{"compound": "Cs₅PtCl₃", "space_group": "#189", "method": "HSEsol", "theoretical minimum direct band gap [eV]": 2.52, "ρ [g/cm3]": 4.27, "decomposition energy (negative if stable) [meV atom⁻¹]": 141}
{"compound": "vanadium monoxide (VO)", "space_group": "#59", "method": "HSE06+D3", "theoretical minimum direct band gap [eV]": 3.46, "ρ [g/cm3]": 5.88, "experiment": "VO (Fm-3m): density = 5.758 g/cm³"}
{"compound": "TlSiI₃", "space_group": "#33", "method": "DFT-HSE06", "theoretical minimum direct band gap [eV]": 1.69}
{"compound": "aluminum tantalate (AlTaO₄)", "space_group": "#65", "method": "DFT-HSE06", "theoretical minimum direct band gap [eV]": 3.49}
{"compound": "thorium nitride iodide (ThNI)", "space_group": "#129", "method": "r2SCAN+rVV10", "theoretical minimum direct band gap [eV]": 3.04}
{"compound": "HgSe", "space_group": "P4", "method": "DFT-HSE06", "theoretical minimum direct band gap [eV]": 2.57, "experiment": "HgSe (F-43m): band gap = 0.0 eV (zero-gap material)"}
{"compound": "Na₂CoF₄", "space_group": "#227", "method": "r2SCAN+U", "theoretical minimum direct band gap [eV]": 4.22}
{"compound": "NaTlF₄", "space_group": "#143", "method": "DFT-HSE06", "theoretical minimum direct band gap [eV]": 4.21}